| formula | space group | system | functional | remark | result | lab value |
|---|---|---|---|---|---|---|
| MgCd4ZnTe6 | Cm | Sb substituting for Cd (site 4 of 4), 1 in 12 | revPBE | doubtful: it includes the strain energy of another functional's geometry | substitution energy 2.01 eV | - |
| Pt₂Ni₆GeSi₃ | #6 | neutral vacant Pt site (next to 7 Ni, 1 Pt and 5 Si), 24-atom cell | DFT (LDA) | doubtful: the average over energy may be far from the value at the Fermi level itself, and can even change the other way | density of states within about 0.4 eV of the Fermi level 0.389 states/eV per atom | - |
| ordered Ge₀.₅Si₀.₅O₂(001) slab | #5 | 6.3 Å film | DFT-r2SCAN | - | surface energy 1.39 J/m² | - |
| hexagonal La2O3 | P-3m1 | - | DFT-r2SCAN | - | calculated band gap 4.25 eV | band gap 5.8 eV (hexagonal) |
| wurtzite boron phosphide | #186 | neutral interstitial Cu, 36-atom cell | HSEsol | doubtful | net spin moment of the cell 0.232 μB; largest spin moment on one atom 0.011 μB | - |
| wurtzite zinc(II) oxide(101̄0) slab | - | 11.4 Å film | PW91 | - | electron affinity 4.95 eV | electron affinity 4.6 eV (single crystal, (10-10) face, sputtered and annealed, extrapolated to time zero after annealing, ARUPS) |
| orthorhombic nickel germanide(001) slab | - | 11.5 Å film | RPBE | - | density of states within about 0.2 eV of the Fermi level 0.464 states/eV per atom | - |
| MgPb | - | film with its surfaces parallel to the (100) planes, about 11 Å thick (on the ordered crystal's own axes) | DFT (LDA) | - | density of states within about 0.2 eV of the Fermi level 0.478 states/eV per atom | - |
| Ta3NbS8 | - | sheet | DFT (LDA) | doubtful: it includes the strain energy of another functional's geometry | energy of mixing from TaS2 and NbS2 as such sheets -1.652 meV/atom | - |
| As₄S₂OSe₃ | - | ultrathin sheet | DFT (LDA) | doubtful | electron affinity 4.49 eV | - |
| PtBiSb | #146 | Sb-site In (site 2 of 2), 1 in 8 | DFT-PBEsol | - | substitution energy 0.56 eV | - |
| ordered Sn₀.₅Ge₀.₅O | #129 | neutral interstitial H, under -0.75% of biaxial strain in the (001) plane, 32-atom cell | rev-vdW-DF2 | - | largest shift of a host atom 0.419 Å | - |
| MgHf2O5 | Cmcm | - | MACE-MPA-0 (machine-learned potential) | - | shear modulus (Hill average) 63.02 GPa; Young's modulus (Hill average) 163.3 GPa; Poisson's ratio (Hill average) 0.296; longitudinal speed of sound in a polycrystal 5.549 km/s; transverse speed of sound in a polycrystal 2.988 km/s; elastic Debye temperature 416.4 K | - |
| FeNiP₄(110) slab | #10 | 5.0 Å film | DFT (LDA) | doubtful | density of states within about 0.2 eV of the Fermi level 0.433 states/eV per atom | - |
| VSe2 | P-3m1 | - | vdW-DF-cx | - | calculated band gap 0.00 eV | - |
| ScSbSe₂Te | #160 | neutral Te antisite on the Se site (next to 6 Sb), 30-atom cell | PBE+D3(BJ) | - | density of states within about 0.4 eV of the Fermi level 0.205 states/eV per atom | - |
| PtPdSi₄(112̄0) slab | #166 | 6.5 Å film | DFT-PBE | - | mean distance to the nearest neighbour 2.499 Å; distance between the film's outermost nuclei 4.472 Å; shortest distance between two atoms 2.459 Å | - |
| ordered Ga₀.₆₂₅Al₀.₃₇₅As | #156 | Ga-site Si (site 5 of 5), 1 in 15 | DFT-PBEsol | doubtful: it includes the strain energy of another functional's geometry | substitution energy 1.13 eV | - |
| copper (Cu) | - | film with its surfaces parallel to the (001) planes, about 7 Å thick, with Sn for the outermost Cu | WC | - | density of states within about 0.2 eV of the Fermi level 0.287 states/eV per atom | - |
| LuLa | #187 | - | DFT-PBEsol | - | lattice constant a 3.543 Å; lattice constant c 5.715 Å; density 8.389 g/cm³; mean distance to the nearest neighbour 3.514 Å; shortest distance between two atoms 3.514 Å | - |
| ordered Cd₀.₂₅Zn₀.₇₅O(112̄0) slab | #156 | 6.6 Å film | DFT-r2SCAN | - | ionization energy 6.14 eV | - |
| ordered WSe₁.₅S₀.₅ | #8 | ultrathin sheet, 1 layer | PET-MAD-S 1.6+D3(BJ) (machine-learned potential) | - | formation energy -0.64 eV per atom | - |
| anti-K2NiF4-type Ca₄P₂O(100) slab | - | 9.0 Å film | DFT-r2SCAN | - | electron affinity 1.90 eV | - |
| Ba₂SrSi₆ | #2 | neutral vacant Si site (site 1 of 3), 36-atom cell | DFT-PBEsol | - | density of states within about 0.4 eV of the Fermi level 0.363 states/eV per atom | - |